Simulation summary

| formula | symmetry | system | method | remark | result | expt. |
|---|---|---|---|---|---|---|
| tetragonal YbAu₂(110) slab | I4/mmm, No. 139 | 5.2 Å film | r2SCAN+D4 | doubtful: it includes the strain energy of another functional's geometry | surface energy γ 0.87 J m-2 | - |
| hexagonal Ba₂PtCuSb₂ | P6̄m2, No. 187 | neutral Sb vacancy (next to 3 Cu), 24-atom cell, from the pure elements | HSE06 | doubtful: it includes the strain energy of another functional's geometry | E_f 2.87 eV | - |
| TaRu3B | Pm-3m | neutral Ta vacancy, 35-atom cell, from the pure elements | r2SCAN+rVV10 | - | E_f 4.87 eV | - |
| orthorhombic Mn₃P | Cmcm, No. 63 | - | r2SCAN | not the ground state | cell parameter a 3.533 Å; lattice parameter b 16.25 Å; lattice parameter c 3.614 Å; mass density 6.267 g/cc; mean NN distance 2.381 Å; shortest interatomic contact 2.369 Å | Mn3P (I-4): density = 6.7 g/cm³ |